Crystal  System  Method  Remark  Result
4H-silicon carbide  defect pair of a Ga dopant on a Si site and a Sc dopant on a Si site, 4H polytype, charge -1, spin 1/2, on the hexagonal site of Si and the quasi-cubic site of Si, about Cs symmetry, nucleus: Sc with 4 C at 2.10 to 2.17 Å, part of the defect, 2.12 Å from the atom with the most spin  DD-PBE0 on HSE06 geometries  not checked against measurements  quadrupole coupling eQVzz/h of ⁴⁵Sc 10.8 MHz
4L GaS (AbbA/BaaB/AccA/CaaC)  stacking listed bottom to top, anions in uppercase  optB86b-vdW  not checked against measurements; this method probably binds layers somewhat too strongly  interlayer binding energy (per interface) 19.19 meV/Å²